Formula; Symmetry; System; Method; ΔV/V_0 at shear strain γ = 1.4% [%]; ΔV/V_0 at shear strain γ = 3.5% [%]; ΔV/V_0 at shear strain γ = 7% [%]; ΔV/V_0 at shear strain γ = 10.5% [%]; ΔV/V_0 at shear strain γ = 14% [%]; ΔV/V_0 at shear strain γ = 17.5% [%]
AlAs; F-43m, #216; fully relaxed (001)[100] shear deformation; r²SCAN; 0.0; 0.0; 0.0; 0.0; 0.0; 0.0